DFT results

| crystal | space group | functional | remark | formation energy from the elements [eV per atom] |
|---|---|---|---|---|
| HfTaSi$_4$ | F222 | optB86b-vdW | - | -0.48 |
| Sc$_3$C$_2$F | P$\bar{3}$m1 | r²SCAN | - | -1.56 |
| ZrW2Mo | P2/m | PW91 | - | 0.07 |
| V$_3$Hf$_2$Ta$_3$C$_8$ | Pm | GGA-PBEsol | doubtful: it includes the strain energy of another functional's geometry | -0.61 |